First-principles data

ZnV2O4 (space group I41/amd), Se substituting for Zn, 1 in 4
functional: PBEsol
remark: not the ground state
density of states within about 0.4 eV of the Fermi level: 0.523 states/eV per atom
spin polarisation near the Fermi level: 56.43 %
net spin moment of the cell: 11.82 μB
largest spin moment on one atom: 1.480 μB

SrLaRu2Si2 (space group No. 99), neutral vacancy on the silicon sublattice (V_Si) (site 2 of 2), supercell size: 24 atoms
functional: LDA
density of states within about 0.4 eV of the Fermi level: 0.645 states/eV per atom

ZrNiCuSi2 (space group No. 119)
functional: rev-vdW-DF2
density of states within about 0.4 eV of the Fermi level: 0.303 states/eV per atom

Pt5Al (space group No. 123)
functional: mBEEF
density of states within about 0.4 eV of the Fermi level: 0.962 states/eV per atom

Sc2Ru3Ni (space group No. 166), hafnium incorporated on the scandium sublattice (Hf_Sc), 1 out of 8
functional: vdW-DF-cx
density of states within about 0.4 eV of the Fermi level: 0.889 states/eV per atom

LaRu2In2B (space group P4/mmm), P substituting for B, 1 in 4
functional: HISS
density of states within about 0.4 eV of the Fermi level: 0.300 states/eV per atom

TaWS3Te, two-dimensional (2D) nanosheet
functional: HSE06
density of states within about 0.4 eV of the Fermi level: 0.371 states/eV per atom

RbEuS2 (space group No. 166), selenium incorporated on the sulfur sublattice (Se_S), 1 out of 14
functional: HSE06
density of states within about 0.4 eV of the Fermi level: 0.028 states/eV per atom
spin polarisation near the Fermi level: 98.23 %
net spin moment of the cell: 42 μB
largest spin moment on one atom: 6.151 μB

WP2 (space group No. 36), bismuth incorporated on the tungsten sublattice (Bi_W), 1 out of 12
functional: optB86b-vdW
density of states within about 0.4 eV of the Fermi level: 0.254 states/eV per atom

Pd5HgP (space group No. 123), zinc incorporated on the mercury sublattice (Zn_Hg), 1 out of 4
functional: MS2
density of states within about 0.4 eV of the Fermi level: 0.454 states/eV per atom

SrFe2In3 (space group No. 63)
functional: PBEsol
remark: not the ground state
density of states within about 0.4 eV of the Fermi level: 0.885 states/eV per atom
spin polarisation near the Fermi level: -45.91 %
largest spin moment on one atom: 2.195 μB

Mo5B2P (space group No. 69), selenium incorporated on the phosphorus sublattice (Se_P), 1 out of 4
functional: LDA
density of states within about 0.4 eV of the Fermi level: 0.657 states/eV per atom